DFT results

Calculations on the (001) surface plane of hafnium germanate (HfGeO4) [I4_1/a] (film 5.2 angstroms in thickness) with DFT-LDA (remark: doubtful: it includes the strain energy of another functional's geometry) yield a specific surface energy of 1.50 J/m^2.

With r2SCAN meta-GGA, we obtain for Ni2HfSi2 (100) [I4/mmm] (film 5.6 angstroms in thickness) (remark: doubtful: it includes the strain energy of another functional's geometry) a specific surface energy of 2.40 J/m^2.

With DFT (PBEsol), we obtain for TiCo (110) [Pm-3m] (film 12.5 angstroms in thickness) a specific surface energy of 1.99 J/m^2.

Calculations on the (10-10) surface plane of indium (In) [P6_3/mmc] (film 8.7 angstroms in thickness) with revPBE+D3(BJ) yield a specific surface energy of 0.65 J/m^2. Measurements on In (I4/mmm) find a mean surface energy of 0.63 J/m² (generally measured just below melting point).

Calculations on the (001) surface of CaAg [Cmcm] (9.4 Å film) with MACE-MPA-0 (machine-learned potential) yield a specific surface energy of 0.59 J/m^2.

Calculations on C54 titanium digermanide (100) [Fddd] (film 3.8 angstroms in thickness) with optB88-vdW (remark: doubtful: it includes the strain energy of another functional's geometry) yield a specific surface energy of 1.46 J/m^2.

Calculations on the (11-20) surface plane of scandium(III) oxide (Sc2O3) [R3m] (film 10.2 angstroms in thickness) with DFT (PBEsol) yield a specific surface energy of 0.81 J/m^2.

Calculations on TiSc2SiO7 (010) [Cm] (film 8.7 angstroms in thickness) with r2SCAN meta-GGA yield a specific surface energy of 1.38 J/m^2.